DFT-r2SCAN gives CaRh2Sn4 (Pnma, #62) a 4d orbital population per Rh atom (occupied states) of 8.5, a rhodium 4d band centre (filled states only, Fermi level at zero) of -2.57 eV, a 5s orbital population per Sn atom (occupied states) of 1.5, a tin 5s band centre (filled states only, Fermi level at zero) of -7.56 eV, a 5p orbital population per Sn atom (occupied states) of 2.7 and a tin 5p band centre (filled states only, Fermi level at zero) of -3.23 eV.
DFT-r2SCAN predicts that Hf2Ti4C3P3 (C2/c, #15) has an E_form of -1.14 eV/atom.
DFT-r2SCAN predicts that Sc5Te (P4/mmm) has a Fermi-level density of states of 0.92 per eV per atom.
DFT-r2SCAN predicts that Ti2P (Pnma) has a ⟨V_Bader⟩(Ti) of 11.5 Å^3 and a ⟨V_Bader⟩(P) of 21.1 Å^3.
DFT-r2SCAN gives Sc4Zn2In5 (P2/m, #10) an average net Bader charge per Sc atom of 1.42 e, an average net Bader charge per Zn atom of -1.02 e and an average net Bader charge per In atom of -0.72 e.
DFT-r2SCAN predicts that Pd4Cu4Ag (P-1) has an average net Bader charge per Pd atom of -0.23 e, an average net Bader charge per Cu atom of 0.21 e and an average net Bader charge per Ag atom of 0.04 e.
DFT-r2SCAN gives Sc5Ru4In (P4/mmm, #123) an average volume per atom of 17.5 A^3/atom.
DFT-r2SCAN gives SrLa2TiN4 (Cmcm, #63) an energy above hull (E_hull) of 99 meV per atom, an atomization energy per atom of 5.66 eV/atom and a ρ of 5.50 g/cm3.
DFT-r2SCAN gives TaMnFeAl (F-43m, #216) a NN Mn–Al separation of 2.65 angstrom, a NN Ta–Fe separation of 2.65 angstrom and a NN Ta–Mn separation of 2.65 angstrom.
DFT-r2SCAN predicts that WNi2Zn (P4/mmm, #123) has a D(EF) with spin-orbit interaction of 0.64 per eV per atom and a cohesive energy including spin-orbit coupling of 4.64 eV/atom.
DFT-r2SCAN gives Mg3Ag4Al4 (Immm, #71) a Fermi-level density of states of 0.26 per eV per atom.
r²SCAN+rVV10 predicts that BiInSe2 (R3m) has a conduction-band effective mass parallel to the ab plane of 0.32 m₀ and an effective electron mass in the c direction of 0.18 m₀.